Crystal & Space group & Case & measured & Theory & Remark & Result \\
\hline
In3GaAl4SbAs7 & Pm & - & - & DFT (r2SCAN) & - & volume 25.6 Å³ per atom \\
thallium manganese fluoride & Pm$\bar{3}$m, no. 221 & ε_[001] = -2%, uniaxial & unstrained TlMnF3 (cubic perovskite, Pm-3m): ordered moment = 4.9 μB (for Mn, 4.2 K, neutron diffraction) & AM05 & - & largest spin moment on one atom 4.506 μB \\
TaMoCo3Ni3 & Amm2 & - & - & DFT (r2SCAN) & - & density of states within about 0.2 eV of the Fermi level 0.634 states/eV per atom; shear modulus (Hill average) 118.7 GPa; Young's modulus (Hill average) 310.1 GPa; Poisson's ratio (Hill average) 0.306; longitudinal speed of sound in a polycrystal 6.130 km/s; transverse speed of sound in a polycrystal 3.239 km/s \\
Pd$_2$CuIn & P4/mmm, no. 123 & -2% (110) biaxial strain & - & DFT (r2SCAN) & - & lattice constant a 4.066 Å; lattice constant c 3.621 Å; density 10.86 g/cm³; mean distance to the nearest neighbour 2.723 Å; shortest distance from Pd to its first shell of neighbours 2.723 Å; longest distance from Pd to its first shell of neighbours 2.935 Å \\
YAgSeTe & R$\bar{3}$m, no. 166 & - & - & MACE-MPA-0+D3(BJ) (machine-learned potential) & - & elastic constant C44 16.61 GPa; Poisson's ratio (Hill average) 0.393; longitudinal speed of sound in a polycrystal 3.374 km/s; transverse speed of sound in a polycrystal 1.417 km/s; elastic Debye temperature 160.1 K \\
Si13C & Imm2 & - & - & MACE-MPA-0 (machine-learned potential) & - & lowest optical phonon at the zone centre (negative if imaginary) 84.16 cm⁻¹ \\
Cu2Fe2TeO6 & C2/m & - & - & DFT-PBEsol & - & net magnetic moment 0.73 μB per atom \\
CsBe$_4$Sb$_3$ & P4/mmm, no. 123 & - & - & MACE-MPA-0 (machine-learned potential) & without LO-TO splitting & highest zone-center phonon frequency 426 cm⁻¹ \\
ScCr$_2$Ge$_2$ & I4/mmm, no. 139 & -1% (001) biaxial strain & - & HSEsol & - & calculated band gap 0.00 eV \\
CoCu$_2$ & P$\bar{3}$m1, no. 164 & -3% (0001) biaxial strain & - & DFT (LDA) & - & net magnetic moment 0.43 μB per atom \\
PtNi$_2$Ge$_4$ & R$\bar{3}$m, no. 166 & -1.2% (0001) biaxial strain & - & PET-OMat-S (machine-learned potential) & - & volume 15.4 Å³ per atom \\
BaCu$_2$O$_3$ & Cmmm, no. 65 & - & - & DFT (r2SCAN) & - & density of states within about 0.2 eV of the Fermi level 0.287 states/eV per atom \\
Rh$_4$As$_4$Te$_3$Se & R3, no. 146 & - & - & B3PW91 & - & calculated band gap 1.32 eV \\
Ag$_2$AuSn$_4$ & C2/m, no. 12 & - & - & DFT-PBEsol & without LO-TO splitting & highest zone-center phonon frequency 156 cm⁻¹ \\
orthorhombic Ti2MoWAg6Al6 & Fmmm & +2.4% [010] uniaxial strain, lateral dimensions fixed & - & EAM (force field) & - & energy relative to the unstrained cell 3.281 meV/atom; uniaxial stress, positive in tension 2.416 GPa \\
NaBaHgBi & F$\bar{4}$3m, no. 216 & +1.5% (111) biaxial strain & - & QSGW & - & calculated band gap 1.27 eV \\